A C–Ba defect pair (C_{O}–Ba_{Hf}) in monoclinic HfO2 in P21/c (charge +1, spin 1/2, on the O site with 3 Hf at a mean 2.08 Å, about C1 symmetry, nucleus: Ba with 8 O at 2.37 to 3.33 Å, part of the defect, 3.08 Å from the atom with the most spin) was studied in DD-PBE0 on HSE06 geometries (remark: this charge is never the stable one), where its quadrupole coupling eQVzz/h of ¹³⁷Ba equals 179 MHz and its net spin on the atom (in its Voronoi cell) equals 0.009 electrons.